{"compound": "gas-phase dissociative ionization e⁻ + Te(NMe2)(OH) → Te(NMe2)⁺ + OH + 2 e⁻", "method": "r2SCAN-D4//ωB97X-D3(BJ)", "remark": "not checked against measurements", "thermochemical onset at 0 K [eV]": 10.04}
{"compound": "gas-phase ion-pair formation e⁻ + SiF(OMe)2 → Si(OMe)2⁺ + F⁻ + e⁻", "method": "B2GP-PLYP-D3(BJ)//ωB97X-D3(BJ)", "remark": "not checked against measurements", "thermochemical onset at 0 K [eV]": 9.61}
{"compound": "gas-phase dissociative electron attachment e⁻ + CoCp(CNMe) → Co(CNMe) + Cp⁻", "system": "CNMe: methyl isocyanide", "method": "ωB97M-V//ωB97X-D3(BJ)", "remark": "not checked against measurements; spin-contaminated", "thermochemical onset at 0 K [eV]": 2.03}
{"compound": "electron-attachment-induced fragmentation of vapor-phase SnHCl3 into SnCl3⁻ and neutral H", "method": "ωB97M-V//ωB97X-D3(BJ)", "remark": "not checked against measurements", "thermochemical onset at 0 K [eV]": -1.15}
{"compound": "gas-phase dissociative electron attachment e⁻ + Al(OEt)2 → Al(OEt) + OEt⁻", "method": "PBE0-D3(BJ)//ωB97X-D3(BJ)", "remark": "not checked against measurements", "thermochemical onset at 0 K [eV]": 1.15}
{"compound": "gas-phase dissociative ionization e⁻ + Ru(CO)4(CNMe) → Ru(CO)3(CNMe) + CO⁺ + 2 e⁻", "system": "CNMe: methyl isocyanide", "method": "PBE0-D3(BJ)//ωB97X-D3(BJ)", "remark": "not checked against measurements", "thermochemical onset at 0 K [eV]": 15.42}
{"compound": "gas-phase dissociative ionization e⁻ + ZnMe2(thf) → ZnMe2 + THF⁺ + 2 e⁻", "system": "thf: tetrahydrofuran", "method": "r2SCAN-D4//ωB97X-D3(BJ)", "remark": "not checked against measurements", "thermochemical onset at 0 K [eV]": 9.20}
{"compound": "gas-phase dissociative ionization e⁻ + Zr(NH2)3(NMe2) → Zr(NH2)3⁺ + NMe2 + 2 e⁻", "method": "r2SCAN-D4//ωB97X-D3(BJ)", "remark": "not checked against measurements", "thermochemical onset at 0 K [eV]": 9.22}
{"compound": "SnCl2Br + Cl⁻ channel of DEA to gaseous SnCl3Br", "method": "ωB97M-V//ωB97X-D3(BJ)", "remark": "not checked against measurements", "thermochemical onset at 0 K [eV]": -0.05}
{"compound": "the gas-phase dissociative electron attachment e⁻ + AlMe2Ph → AlMePh⁻ + CH3", "method": "CCSD(T)//ωB97X-D3(BJ)", "remark": "not checked against measurements", "thermochemical onset at 0 K [eV]": 2.35}
{"compound": "gas-phase electron-impact dissociative ionization e + SiH4 → SiH3⁺ + H + 2e", "method": "B2GP-PLYP-D3(BJ)//ωB97X-D3(BJ)", "remark": "not checked against measurements", "thermochemical onset at 0 K [eV]": 11.83}
{"compound": "electron-induced dipolar dissociation of gaseous AsOF into O⁻ and AsF⁺", "method": "B2GP-PLYP-D3(BJ)//ωB97X-D3(BJ)", "remark": "not checked against measurements", "thermochemical onset at 0 K [eV]": 13.43}
{"compound": "gas-phase dissociative ionization e⁻ + Zn(OH)(dmap) → Zn(OH) + dmap⁺ (rearranged) + 2 e⁻", "system": "dmap: 1-dimethylamino-2-propoxo", "method": "PBE0-D3(BJ)//ωB97X-D3(BJ)", "remark": "not checked against measurements", "thermochemical onset at 0 K [eV]": 8.95}
{"compound": "the gas-phase dissociative ionization e⁻ + HOCO → CO + OH⁺ + 2 e⁻", "system": "parent molecule: hydroxyformyl radical", "method": "ωB97M-V//ωB97X-D3(BJ)", "remark": "not checked against measurements", "thermochemical onset at 0 K [eV]": 13.99}
{"compound": "dissociative ionization of gaseous AlH(NiPr2) to AlH⁺ + NiPr2 + 2e⁻ by electron impact", "method": "ωB97M-V//ωB97X-D3(BJ)", "remark": "not checked against measurements", "thermochemical onset at 0 K [eV]": 10.44}
{"compound": "EI fragmentation IrF2(NH2) + e⁻ → [NH2]⁺ + IrF2 + 2e⁻ (gas phase)", "method": "r2SCAN-D4//ωB97X-D3(BJ)", "remark": "not checked against measurements", "thermochemical onset at 0 K [eV]": 14.02}